Calculated properties

formula  space group  system  method  result  measured
orthorhombic WTaRu2O8  Imm2  (010)-oriented surface  DFT-r2SCAN  surface energy γ 1.01 J/m2  -
rhombohedral TaCu3TeSe3  R3m  -  HSEsol  atomic volume 23.3 Å³ per atom  -
triclinic sodium tetratungstate  P-1  -  DFT-r2SCAN  formation energy -2.33 eV per atom  formation enthalpy -4311 kJ/mol
rhombohedral Ta2Ba3O8  R-3m  -  DFT-HSE06  net magnetic moment μ 0.00 μB/atom  -
cubic NbHgO3  Pm-3m  -  DFT-r2SCAN  shear elastic modulus 66 GPa; Young modulus 179 GPa  -
tetragonal Ba4SiTe2  I-42d  (001)-oriented surface  DFT-r2SCAN  surface energy γ 0.48 J/m2  -
monoclinic TaLi2RbSi4O12  C2  -  DFT-HSE06  theoretical smallest direct gap 6.49 eV  -
rhombohedral TaTiN3  R-3  -  DFT-r2SCAN  density 8.16 g/cm3; energy relative to competing phases 145 meV atom⁻¹; atomization energy per atom 6.73 eV per atom  -
trigonal La6SiTe5  P-3m1  -  r2SCAN+D4  net magnetic moment μ 0.00 μB/atom  -
cubic CuW20Ta6  Im-3m  NM calculation  DFT-r2SCAN  density 18.35 g/cm3; atomization energy per atom 7.80 eV per atom; N(E_F) 0.525 per eV per atom  -
trigonal Sr2BaAs2  P-3m1  -  RPBE  DFT-RPBE adsorption energy E_ads of N 1.53 eV  -
SeO2  P212121  -  r2SCAN+D4  net magnetic moment μ 0.00 μB/atom  -
CaFe2Si2  I4/mmm  -  DFT-r2SCAN  atomic volume 15.8 Å³ per atom  -
tetragonal GaCuAg2S4  I-42m  -  DFT-r2SCAN  shear elastic modulus 16 GPa; Young modulus 46 GPa  -
triclinic RhPb15S32  P1  -  DFT-HSE06  theoretical electronic band gap 0.18 eV  -
thenardite-type silver sulfate  -  (103)-oriented surface  r2SCAN+rVV10  surface energy γ 0.54 J/m2  -
ScAlO3  R3c  (01-12) surface  DFT-r2SCAN  surface energy γ 1.64 J/m2  -
trigonal Ni7Mo3Nb2P11S2  P3m1  (0001)-oriented surface  RPBE  DFT-RPBE adsorption energy E_ads of C 4.17 eV; ΔE_ads(CH3) at the RPBE level 1.29 eV; energy of adsorption of C minus that of CH3 using the Hammer–Hansen–Nørskov revised PBE (RPBE) functional 2.89 eV  -
CsLi2Bi  Pmmn  -  r2SCAN+rVV10  shear elastic modulus 10 GPa; Young modulus 24 GPa  -
Cs2Sr3Ti4O11F2  Fmm2  -  DFT-r2SCAN  formation energy -3.31 eV per atom  -
CuTe2O4Br  Pca21  -  r2SCAN+rVV10  density 5.57 g/cm3; energy relative to competing phases 32 meV atom⁻¹; atomization energy per atom 3.65 eV per atom  -
tetragonal Pd7La6Se3  P4/mmm  -  DFT-r2SCAN  density 7.98 g/cm3; energy relative to competing phases 18 meV atom⁻¹; atomization energy per atom 5.10 eV per atom; N(E_F) 0.36 per eV per atom  -
orthorhombic Bi2Ca5SrBaSiO6  Cmcm  -  DFT-PBEsol  net magnetic moment μ 0.00 μB/atom  -
trigonal Al2FeAc3O9  P-3m1  -  DFT-HSE06  atomic volume 11.8 Å³ per atom  -